DFT results

Task: estimate the DFT-PBEsol result for a (110)-oriented film of Sr2CaMg3 (~9 Å thick, indexed on the ordered crystal's axes, outermost Ca replaced by Ba).
Answer: work function 2.80 eV

Task: estimate the DFT (r2SCAN) result for a (10-11)-oriented film of Ta6Mo (slab thickness ca. 8 Å, Miller indices {653} in the underlying cubic lattice, V substitution at the outermost Ta positions) (remark: doubtful).
Answer: work function 4.03 eV

Q: What does r2SCAN+SOC give for the BaSrZn2Sn2 (11-20) surface (space group P-3m1) (6.9 Å slab)?
A: The work function is 3.57 eV.

Task: estimate the DFT (r2SCAN) result for the Ta3As (100) surface (space group I-4) (12.9 Å slab).
Answer: work function 3.67 eV

Q: What does hybrid DFT (HSE06) give for the BaMgAuGa2 (100) surface (space group Imm2) (6.7 Å slab)?
A: The work function is 3.09 eV.

Task: estimate the DFT (LDA) result for the (100) surface of AgAl3 (space group P4/nmm) (5.7 Å film).
Answer: work function 4.31 eV

Task: estimate the DFT-PBEsol result for the Sc6BiO12 (10-11) surface (space group R-3) (11.9 Å slab).
Answer: work function 6.49 eV

Q: What does AM05 give for the Co2NiAg (110) surface (space group P4mm) (7.3 Å slab)?
A: The work function is 4.32 eV.

Q: What does DFT (r2SCAN) give for the Zr4Ag (001) surface (space group I4/mmm) (10.6 Å slab)?
A: The work function is 3.99 eV.

Task: estimate the hybrid DFT (HSE06) result for the AgCu4 (101) surface (space group P4/mmm) (10.6 Å slab).
Answer: work function 4.25 eV

Q: What does hybrid DFT (HSE06) give for the (110) surface of ScHfN2 (space group P4/mmm) (9.0 Å film) (remark: doubtful)?
A: The work function is 1.74 eV.

Task: estimate the mBEEF result for the HfTiNiSi3 (010) surface (space group Amm2) (7.4 Å slab).
Answer: work function 4.50 eV

Q: What does HISS+SOC give for a (10-10) film of SrAl (about 12 Å thick, with Ga for the outermost Al)?
A: The work function is 2.68 eV.

Task: estimate the DFT (r2SCAN) result for the SrAu2Cu (10-10) surface (space group R-3m) (3.8 Å slab).
Answer: work function 4.50 eV

Q: What does r2SCAN+rVV10 give for the ScZrGe (001) surface (space group P4/nmm) (22.5 Å slab)?
A: The work function is 3.21 eV.

Task: estimate the vdW-DF result for the (10-10) surface of Sc2Rh4ZnSn (space group R-3m) (3.8 Å film).
Answer: work function 3.49 eV

Q: What does DFT (r2SCAN) give for the Ba4LaO5 (100) surface (space group I4) (12.8 Å slab)?
A: The work function is 2.41 eV.

Q: What does rMS-RPBEl give for the WVO4 (100) surface (space group P-421m) (9.4 Å slab)?
A: The work function is 4.95 eV.

Task: estimate the r2SCAN+SOC result for the LuSn2 (001) surface (space group Cmcm) (4.3 Å slab).
Answer: work function 3.73 eV

Q: What does BLYP give for the BaPt4Si4 (100) surface (space group I4/m) (12.7 Å slab)?
A: The work function is 3.52 eV.

Task: estimate the DFT-PBEsol result for the LaPtAs (11-20) surface (space group P-6m2) (4.3 Å slab).
Answer: work function 3.66 eV

Q: What does DFT-PBEsol give for the (111) surface of PdIn2 (space group Fm-3m) (7.3 Å film) (remark: doubtful)?
A: The work function is 4.18 eV.

Q: What does SG4 give for the (100) surface of Sr2Ga3 (space group Fdd2) (15.6 Å film)?
A: The work function is 2.43 eV.

Task: estimate the HISS result for the Fe5Co3 (100) surface (space group I4/mmm) (4.0 Å slab) (remark: doubtful: the cells may be in different spin or electronic states, so their differences needn't come from the stated change).
Answer: work function 4.36 eV

Q: What does hybrid DFT (HSE06) give for the Nb4ZnSi (101) surface (space group P4/mcc) (7.8 Å slab)?
A: The work function is 4.02 eV.

Q: What does hybrid DFT (HSE06) give for the YNbSi (100) surface (space group I4/mmm) (7.9 Å slab)?
A: The work function is 3.49 eV.

Task: estimate the DFT (r2SCAN) result for the (11-20) surface of TaNb2VN4 (space group P3m1) (5.8 Å film).
Answer: work function 4.10 eV

Q: What does DFT-PBEsol give for the Nb2WCN2 (11-20) surface (space group P-6m2) (4.4 Å slab)?
A: The work function is 4.14 eV.

Task: estimate the DFT (r2SCAN) result for the L12 PtNi3 (311) surface (4.3 Å slab).
Answer: work function 4.93 eV

Q: What does DFT (LDA) give for the NiTi (010) surface (space group Pnma) (8.1 Å slab)?
A: The work function is 4.36 eV.

Q: What does HISS give for the Mg4PtSi2 (11-20) surface (space group R-3m) (4.4 Å slab)?
A: The work function is 3.67 eV.

Task: estimate the TM result for the NbNi2Al3 (110) surface (space group P4/mmm) (4.0 Å slab).
Answer: work function 4.45 eV